DFT results

Crystal & Symmetry & Method & Absorption of a small sphere in water (400 to 700 nm) [μm²/μm³] & Absorption of a small sphere in water (700 to 1350 nm) [μm²/μm³] \\
\hline
Ag2Ca6Ga & Fmmm & DFT (r2SCAN) & 57 & 5.3 \\
C2La4N5 & C2/m & DFT (r2SCAN) & 11 & 8.6 \\
MgNi2 & P63/mmc & DFT (r2SCAN) & 20 & 4.7 \\
Pt5Pu & F-43m & DFT (r2SCAN) & 13 & 3.7 \\
Ca2Si3Zn2 & Cmcm & DFT (r2SCAN) & 11 & 5.3 \\
AlMoSc & Amm2 & DFT (r2SCAN) & 14 & 4.2 \\
GaLa2Pt6Si & Pmmn & DFT (r2SCAN) & 18 & 5.9 \\
AlBIr2Y & Cmcm & DFT (r2SCAN) & 17 & 7.3 \\
ordered SrIn3.5Ga0.5 & P-4m2 & DFT (r2SCAN) & 10 & 4.7 \\
Ca3Ni2Zn9 & Immm & DFT (r2SCAN) & 19 & 4.3 \\
Bi3Pd12Te & P4/mmm & DFT (r2SCAN) & 14 & 4.1 \\
LaPt6Ga4 & P-6m2 & DFT (r2SCAN) & 16 & 5.0 \\
AlGa2Sr & Pnma & DFT (r2SCAN) & 11 & 5.1 \\
Sb2Se3TeY6 & C2/m & r2SCAN+rVV10 & 17 & 18 \\
La2Rh4ZnSn3 & P-4m2 & DFT (r2SCAN) & 20 & 6.7 \\
Ti2TaPtN & P4/mmm & DFT (r2SCAN) & 16 & 4.9 \\
Mg2Pd8Sb & Immm & DFT (r2SCAN) & 21 & 4.8 \\
Ba2Ga4Ge3Zn & P-4m2 & DFT (r2SCAN) & 12 & 3.9 \\
AuCa6In5 & Cmmm & DFT (r2SCAN) & 27 & 6.2 \\
PdTe & Imm2 & DFT (r2SCAN) & 31 & 3.8 \\
S3Ta & P21/m & r2SCAN+rVV10 & 17 & 3.2 \\
Ca5In2Si2 & Cmce & DFT (r2SCAN) & 18 & 7.4 \\
Cl3Ir2La6Ru & C2/m & r2SCAN+rVV10 & 12 & 8.3 \\
La3Ag & P4/mmm & DFT (r2SCAN) & 19 & 3.9 \\
Cu7S2Se2 & Cmmm & DFT (r2SCAN) & 7.1 & 7.5 \\
Y2IrCu & P4/mmm & DFT (r2SCAN) & 22 & 7.7 \\
AgSeTe2 & I4/mmm & r2SCAN+rVV10 & 42 & 1.2 \\
AsPd8Sb2 & C2/m & DFT (r2SCAN) & 20 & 5.3 \\
AuIr2Ti2 & P4/mbm & DFT (r2SCAN) & 10 & 4.5 \\
Bi4LaPd4 & I4/m & r2SCAN+rVV10 & 16 & 5.3 \\
BaMgZn & P21/c & DFT (r2SCAN) & 28 & 5.1 \\
C4Ca2Co3Fe2 & Fmmm & DFT (r2SCAN) & 15 & 4.0 \\